{"compound": "AuInO2", "space_group": "R-3m", "system": "(10-10) surface, 3.8 Å film", "method": "SevenNet-l3i5 (machine-learned potential)", "surface energy [J/m²]": 1.0}
{"compound": "orthorhombic HfGeO4(100) surface", "space_group": "Cmmm, #65", "system": "d_slab = 6.6 Å", "method": "PBE", "surface energy [J/m²]": 0.6}
{"compound": "monoclinic AlPO4(001) surface", "space_group": "P2_1, #4", "system": "d_slab = 4.5 Å", "method": "PBE+D3(BJ)", "surface energy [J/m²]": 0.6}
{"compound": "NiFe", "space_group": "C2/m", "system": "(001) surface, 12.8 Å film", "method": "MACE-MPA-0 (machine-learned potential)", "surface energy [J/m²]": 2.7}